Computed values

binary-encounter-Bethe (BEB) theory on Hartree-Fock orbitals with an ωB97M-V threshold gives gaseous InH3(OMe2) (name: (dimethyl ether)trihydridoindium) (remark: not checked against measurements) a σ_ion (total, electron impact, 10 eV) of 0.0874 Å², a σ_ion (total, electron impact, 12 eV) of 0.859 Å², a σ_ion (total, electron impact, 15 eV) of 2.08 Å², a σ_ion (total, electron impact, 20 eV) of 4.55 Å², a σ_ion (total, electron impact, 30 eV) of 8.26 Å² and a σ_ion (total, electron impact, 50 eV) of 11.5 Å².
binary-encounter-Bethe (BEB) theory on Hartree-Fock orbitals with an ωB97M-V threshold predicts that gaseous NbH3 (name: niobium trihydride) (remark: not checked against measurements; Hartree-Fock's electronic state may differ from DFT's; a structure keeps a stray imaginary mode) has a σ_ion (total, electron impact, 10 eV) of 0.274 Å², a σ_ion (total, electron impact, 12 eV) of 0.804 Å², a σ_ion (total, electron impact, 15 eV) of 2.31 Å², a σ_ion (total, electron impact, 20 eV) of 4.23 Å², a σ_ion (total, electron impact, 30 eV) of 6.24 Å² and a σ_ion (total, electron impact, 50 eV) of 7.27 Å².
binary-encounter-Bethe (BEB) theory on Hartree-Fock orbitals with an ωB97M-V threshold predicts that gaseous EtCHO (name: propanal) (remark: not checked against measurements) has a σ_ion (total, electron impact, 10 eV) of 0.000513 Å², a σ_ion (total, electron impact, 12 eV) of 0.191 Å², a σ_ion (total, electron impact, 15 eV) of 0.646 Å², a σ_ion (total, electron impact, 20 eV) of 2.27 Å², a σ_ion (total, electron impact, 30 eV) of 5.12 Å² and a σ_ion (total, electron impact, 50 eV) of 7.79 Å².
binary-encounter-Bethe (BEB) theory on Hartree-Fock orbitals with an ωB97M-V threshold predicts that gaseous ReOF2 (name: difluorooxorhenium) (remark: not checked against measurements; Hartree-Fock's electronic state may differ from DFT's) has a σ_ion (total, electron impact, 10 eV) of 0.0106 Å², a σ_ion (total, electron impact, 12 eV) of 0.160 Å², a σ_ion (total, electron impact, 15 eV) of 0.513 Å², a σ_ion (total, electron impact, 20 eV) of 1.44 Å², a σ_ion (total, electron impact, 30 eV) of 3.66 Å² and a σ_ion (total, electron impact, 50 eV) of 5.88 Å².
binary-encounter-Bethe (BEB) theory on Hartree-Fock orbitals with an ωB97M-V threshold predicts that gaseous In(CF3)2 (name: bis(trifluoromethyl)indium) (remark: not checked against measurements) has a σ_ion (total, electron impact, 10 eV) of 0.117 Å², a σ_ion (total, electron impact, 12 eV) of 0.329 Å², a σ_ion (total, electron impact, 15 eV) of 0.755 Å², a σ_ion (total, electron impact, 20 eV) of 1.78 Å², a σ_ion (total, electron impact, 30 eV) of 4.94 Å² and a σ_ion (total, electron impact, 50 eV) of 9.04 Å².
binary-encounter-Bethe (BEB) theory on Hartree-Fock orbitals with an ωB97M-V threshold predicts that gaseous AlMe2(CH2tBu) (name: dimethyl(neopentyl)aluminium) (remark: not checked against measurements) has a σ_ion (total, electron impact, 10 eV) of 0.148 Å², a σ_ion (total, electron impact, 12 eV) of 0.668 Å², a σ_ion (total, electron impact, 15 eV) of 2.56 Å², a σ_ion (total, electron impact, 20 eV) of 7.84 Å², a σ_ion (total, electron impact, 30 eV) of 15.3 Å² and a σ_ion (total, electron impact, 50 eV) of 21.3 Å².
binary-encounter-Bethe (BEB) theory on Hartree-Fock orbitals with an ωB97M-V threshold predicts that gaseous WCl2Br2 (name: dibromodichlorotungsten) (remark: not checked against measurements; Hartree-Fock's electronic state may differ from DFT's) has a σ_ion (total, electron impact, 10 eV) of 0.316 Å², a σ_ion (total, electron impact, 12 eV) of 0.705 Å², a σ_ion (total, electron impact, 15 eV) of 2.60 Å², a σ_ion (total, electron impact, 20 eV) of 7.17 Å², a σ_ion (total, electron impact, 30 eV) of 12.8 Å² and a σ_ion (total, electron impact, 50 eV) of 17.1 Å².
binary-encounter-Bethe (BEB) theory on Hartree-Fock orbitals with an ωB97M-V threshold predicts that gaseous ZnH(NHtBu) (name: (tert-butylamido)hydridozinc) (remark: not checked against measurements) has a σ_ion (total, electron impact, 10 eV) of 0.348 Å², a σ_ion (total, electron impact, 12 eV) of 0.757 Å², a σ_ion (total, electron impact, 15 eV) of 2.14 Å², a σ_ion (total, electron impact, 20 eV) of 5.53 Å², a σ_ion (total, electron impact, 30 eV) of 10.6 Å² and a σ_ion (total, electron impact, 50 eV) of 15.0 Å².
binary-encounter-Bethe (BEB) theory on Hartree-Fock orbitals with an ωB97M-V threshold predicts that gaseous SbH2(SH) (name: dihydrido(sulfanyl)antimony) (remark: not checked against measurements) has a σ_ion (total, electron impact, 10 eV) of 0.101 Å², a σ_ion (total, electron impact, 12 eV) of 0.906 Å², a σ_ion (total, electron impact, 15 eV) of 2.51 Å², a σ_ion (total, electron impact, 20 eV) of 4.99 Å², a σ_ion (total, electron impact, 30 eV) of 7.91 Å² and a σ_ion (total, electron impact, 50 eV) of 9.56 Å².
binary-encounter-Bethe (BEB) theory on Hartree-Fock orbitals with an ωB97M-V threshold gives gaseous GaMe2Et (name: ethyldimethylgallium) (remark: not checked against measurements) a σ_ion (total, electron impact, 10 eV) of 0.136 Å², a σ_ion (total, electron impact, 12 eV) of 0.652 Å², a σ_ion (total, electron impact, 15 eV) of 1.84 Å², a σ_ion (total, electron impact, 20 eV) of 5.30 Å², a σ_ion (total, electron impact, 30 eV) of 10.1 Å² and a σ_ion (total, electron impact, 50 eV) of 14.0 Å².
binary-encounter-Bethe (BEB) theory on Hartree-Fock orbitals with an ωB97M-V threshold gives gaseous GeCl2(C2H4) (name: dichloro(ethylene)germanium) (remark: not checked against measurements) a σ_ion (total, electron impact, 10 eV) of 0.0762 Å², a σ_ion (total, electron impact, 12 eV) of 0.540 Å², a σ_ion (total, electron impact, 15 eV) of 2.38 Å², a σ_ion (total, electron impact, 20 eV) of 5.86 Å², a σ_ion (total, electron impact, 30 eV) of 10.6 Å² and a σ_ion (total, electron impact, 50 eV) of 14.2 Å².
binary-encounter-Bethe (BEB) theory on Hartree-Fock orbitals with an ωB97M-V threshold predicts that gaseous NbOCl (name: chlorooxoniobium) (remark: not checked against measurements; Hartree-Fock's electronic state may differ from DFT's) has a σ_ion (total, electron impact, 10 eV) of 0.223 Å², a σ_ion (total, electron impact, 12 eV) of 0.546 Å², a σ_ion (total, electron impact, 15 eV) of 1.70 Å², a σ_ion (total, electron impact, 20 eV) of 3.92 Å², a σ_ion (total, electron impact, 30 eV) of 6.62 Å² and a σ_ion (total, electron impact, 50 eV) of 8.71 Å².
binary-encounter-Bethe (BEB) theory on Hartree-Fock orbitals with an ωB97M-V threshold gives gaseous WCl2Br (name: bromodichlorotungsten) (remark: not checked against measurements; Hartree-Fock's electronic state may differ from DFT's) a σ_ion (total, electron impact, 10 eV) of 0.143 Å², a σ_ion (total, electron impact, 12 eV) of 0.429 Å², a σ_ion (total, electron impact, 15 eV) of 2.01 Å², a σ_ion (total, electron impact, 20 eV) of 5.74 Å², a σ_ion (total, electron impact, 30 eV) of 10.3 Å² and a σ_ion (total, electron impact, 50 eV) of 13.7 Å².
binary-encounter-Bethe (BEB) theory on Hartree-Fock orbitals with an ωB97M-V threshold gives gaseous ZnCl(NC4H8) (name: chloro(pyrrolidino)zinc) (remark: not checked against measurements) a σ_ion (total, electron impact, 10 eV) of 0.363 Å², a σ_ion (total, electron impact, 12 eV) of 0.708 Å², a σ_ion (total, electron impact, 15 eV) of 2.49 Å², a σ_ion (total, electron impact, 20 eV) of 6.21 Å², a σ_ion (total, electron impact, 30 eV) of 11.7 Å² and a σ_ion (total, electron impact, 50 eV) of 16.4 Å².
binary-encounter-Bethe (BEB) theory on Hartree-Fock orbitals with an ωB97M-V threshold gives gaseous PH(NHMe)2 (name: bis(methylamino)phosphine) (remark: not checked against measurements) a σ_ion (total, electron impact, 10 eV) of 0.310 Å², a σ_ion (total, electron impact, 12 eV) of 1.08 Å², a σ_ion (total, electron impact, 15 eV) of 2.36 Å², a σ_ion (total, electron impact, 20 eV) of 5.25 Å², a σ_ion (total, electron impact, 30 eV) of 9.65 Å² and a σ_ion (total, electron impact, 50 eV) of 13.3 Å².
binary-encounter-Bethe (BEB) theory on Hartree-Fock orbitals with an ωB97M-V threshold gives gaseous SnMe(NH2)3 (name: triamido(methyl)tin) (remark: not checked against measurements) a σ_ion (total, electron impact, 10 eV) of 0.149 Å², a σ_ion (total, electron impact, 12 eV) of 0.680 Å², a σ_ion (total, electron impact, 15 eV) of 2.08 Å², a σ_ion (total, electron impact, 20 eV) of 5.16 Å², a σ_ion (total, electron impact, 30 eV) of 9.66 Å² and a σ_ion (total, electron impact, 50 eV) of 13.4 Å².
binary-encounter-Bethe (BEB) theory on Hartree-Fock orbitals with an ωB97M-V threshold gives gaseous SnHF (name: fluorohydridotin) (remark: not checked against measurements) a σ_ion (total, electron impact, 10 eV) of 0.101 Å², a σ_ion (total, electron impact, 12 eV) of 0.555 Å², a σ_ion (total, electron impact, 15 eV) of 1.19 Å², a σ_ion (total, electron impact, 20 eV) of 2.36 Å², a σ_ion (total, electron impact, 30 eV) of 3.92 Å² and a σ_ion (total, electron impact, 50 eV) of 5.00 Å².
binary-encounter-Bethe (BEB) theory on Hartree-Fock orbitals with an ωB97M-V threshold predicts that gaseous SiMe3(iBu) (name: isobutyltrimethylsilane) (remark: not checked against measurements) has a σ_ion (total, electron impact, 10 eV) of 0.0306 Å², a σ_ion (total, electron impact, 12 eV) of 0.421 Å², a σ_ion (total, electron impact, 15 eV) of 2.14 Å², a σ_ion (total, electron impact, 20 eV) of 7.40 Å², a σ_ion (total, electron impact, 30 eV) of 15.0 Å² and a σ_ion (total, electron impact, 50 eV) of 21.3 Å².
binary-encounter-Bethe (BEB) theory on Hartree-Fock orbitals with an ωB97M-V threshold gives gaseous InMe2(OH) (name: hydroxodimethylindium) (remark: not checked against measurements) a σ_ion (total, electron impact, 10 eV) of 0.0459 Å², a σ_ion (total, electron impact, 12 eV) of 0.386 Å², a σ_ion (total, electron impact, 15 eV) of 1.29 Å², a σ_ion (total, electron impact, 20 eV) of 3.83 Å², a σ_ion (total, electron impact, 30 eV) of 7.36 Å² and a σ_ion (total, electron impact, 50 eV) of 10.7 Å².
binary-encounter-Bethe (BEB) theory on Hartree-Fock orbitals with an ωB97M-V threshold gives gaseous MoCl4(OtBu) (name: (tert-butoxo)tetrachloromolybdenum) (remark: not checked against measurements; its ionization threshold is unsure; Hartree-Fock's electronic state may differ from DFT's) a σ_ion (total, electron impact, 10 eV) of 0.105 Å², a σ_ion (total, electron impact, 12 eV) of 0.361 Å², a σ_ion (total, electron impact, 15 eV) of 2.51 Å², a σ_ion (total, electron impact, 20 eV) of 8.47 Å², a σ_ion (total, electron impact, 30 eV) of 17.3 Å² and a σ_ion (total, electron impact, 50 eV) of 24.9 Å².
binary-encounter-Bethe (BEB) theory on Hartree-Fock orbitals with an ωB97M-V threshold gives gaseous SeHPh (name: hydrido(phenyl)selenium) (remark: not checked against measurements) a σ_ion (total, electron impact, 10 eV) of 0.566 Å², a σ_ion (total, electron impact, 12 eV) of 1.57 Å², a σ_ion (total, electron impact, 15 eV) of 3.47 Å², a σ_ion (total, electron impact, 20 eV) of 7.02 Å², a σ_ion (total, electron impact, 30 eV) of 12.1 Å² and a σ_ion (total, electron impact, 50 eV) of 16.1 Å².
binary-encounter-Bethe (BEB) theory on Hartree-Fock orbitals with an ωB97M-V threshold gives gaseous HfBr2 (name: hafnium dibromide) (remark: not checked against measurements; Hartree-Fock's electronic state may differ from DFT's; spin-contaminated) a σ_ion (total, electron impact, 10 eV) of 0.489 Å², a σ_ion (total, electron impact, 12 eV) of 1.13 Å², a σ_ion (total, electron impact, 15 eV) of 3.60 Å², a σ_ion (total, electron impact, 20 eV) of 6.99 Å², a σ_ion (total, electron impact, 30 eV) of 10.6 Å² and a σ_ion (total, electron impact, 50 eV) of 12.7 Å².
binary-encounter-Bethe (BEB) theory on Hartree-Fock orbitals with an ωB97M-V threshold predicts that gaseous CHBr (name: bromomethylene) (remark: not checked against measurements; a ground state's spin is unsure) has a σ_ion (total, electron impact, 10 eV) of 0.0625 Å², a σ_ion (total, electron impact, 12 eV) of 0.384 Å², a σ_ion (total, electron impact, 15 eV) of 1.23 Å², a σ_ion (total, electron impact, 20 eV) of 2.78 Å², a σ_ion (total, electron impact, 30 eV) of 4.70 Å² and a σ_ion (total, electron impact, 50 eV) of 6.14 Å².
binary-encounter-Bethe (BEB) theory on Hartree-Fock orbitals with an ωB97M-V threshold gives gaseous In(allyl)Me2 (name: (allyl)dimethylindium) (remark: not checked against measurements) a σ_ion (total, electron impact, 10 eV) of 0.491 Å², a σ_ion (total, electron impact, 12 eV) of 1.32 Å², a σ_ion (total, electron impact, 15 eV) of 2.91 Å², a σ_ion (total, electron impact, 20 eV) of 6.78 Å², a σ_ion (total, electron impact, 30 eV) of 12.2 Å² and a σ_ion (total, electron impact, 50 eV) of 16.8 Å².